First-principles data

We ran DFT-PBEsol on cubic HfCo4Pt [F-43m] and found that its formation enthalpy is -0.4 eV per atom.
We ran DFT-HSE06 on Mn3AuN [Pm-3m] (remark: not the ground state) and found that its formation enthalpy is -0.4 eV per atom.
We ran DFT (LDA) on tetragonal TiMo3 [P4/mmm] and found that its formation enthalpy is -0.1 eV per atom.
We ran DFT-PBEsol on rhombohedral Ba3GeS2O3 [R3m] and found that its formation enthalpy is -2.1 eV per atom.
When tetragonal BiInO2S [P4mm] is calculated with DFT-r2SCAN, the formation enthalpy is -1.3 eV per atom.
When rhombohedral NiB4 [R-3m] is calculated with optB88-vdW (remark: doubtful: it includes the strain energy of another functional's geometry), the formation enthalpy is 0.0 eV per atom.
We ran DFT (LDA) on Ta4Ru3Al [P4/mmm] and found that its formation enthalpy is -0.2 eV per atom.
When orthorhombic InAlB2Sb4 [Pmm2] is calculated with DFT-r2SCAN, the formation enthalpy is 0.3 eV per atom.
When tetragonal TiCoAl [I4mm] is calculated with DFT (LDA), the formation enthalpy is -0.5 eV per atom.
When rhombohedral Sn4Ge3Pb2Si [R3m] is calculated with DFT-PBEsol, the formation enthalpy is 0.2 eV per atom.
We ran RPA@r2SCAN on monoclinic Ti2MoC [C2/m] and found that its formation enthalpy is -0.4 eV per atom.
We ran DFT-PBEsol on cubic ScNbCr4 [F-43m] and found that its formation enthalpy is 0.0 eV per atom.
We ran r2SCAN+rVV10 on trigonal Sc2InAl3N6 [P3m1] and found that its formation enthalpy is -1.4 eV per atom.
We ran SG4 on triclinic Ag2HgGeTeSSe2 [P1] and found that its formation enthalpy is -0.1 eV per atom.
When orthorhombic TaTiAu8 [Cmmm] is calculated with DFT-PBEsol, the formation enthalpy is -0.1 eV per atom.
When orthorhombic SrAu2GaSn [Imm2] is calculated with r2SCAN+rVV10, the formation enthalpy is -0.6 eV per atom.
When MgAuPd2 [P4/mmm] is calculated with DFT-PBEsol, the formation enthalpy is -0.5 eV per atom.
We ran DFT-r2SCAN on Ca2Ge2PAs3 [C2] and found that its formation enthalpy is -0.6 eV per atom.
When tetragonal MgCd4Se5 [I-4m2] is calculated with DFT (LDA), the formation enthalpy is -0.7 eV per atom.
We ran BEEF-vdW on triclinic HfZrTiSSe5 [P1] and found that its formation enthalpy is -1.3 eV per atom.
We ran DFT-PBEsol on Zn6InSn [P-6m2] and found that its formation enthalpy is 0.1 eV per atom.
We ran PET-OMAD-S (machine-learned potential) on tetragonal HgGaS2 [I4/mcm] and found that its formation enthalpy is -0.4 eV per atom.
We ran DFT-HSE06 on Rb2KPdCl6 [I4/m] and found that its formation enthalpy is -1.4 eV per atom.
We ran r2SCAN+rVV10 on YAuAg [Cmcm] and found that its formation enthalpy is -0.7 eV per atom.